DFT results

[DFT-HSE06] AlN, carbon at the nitrogen position, charge 0, spin 1/2, about Cs symmetry, nucleus: Al with 4 N at 1.89 to 1.91 Å, 2.98 Å from the atom with the most spin (remark: the isotropic part lacks core polarization): isotropic ²⁷Al hyperfine coupling a = 3.87 MHz, axial ²⁷Al hyperfine coupling b (A∥ = a + 2b) = 0.35 MHz
[DD-PBE0 on HSE06 geometries] corundum (Al₂O₃), defect pair of interstitial oxygen and interstitial oxygen, charge +1, spin 1/2, about C1 symmetry, nucleus: Al with 6 O at 1.77 to 1.98 Å, 1.77 Å from the atom with the most spin (remark: the isotropic part lacks core polarization): isotropic ²⁷Al hyperfine coupling a = -20.9 MHz, axial ²⁷Al hyperfine coupling b (A∥ = a + 2b) = 1.37 MHz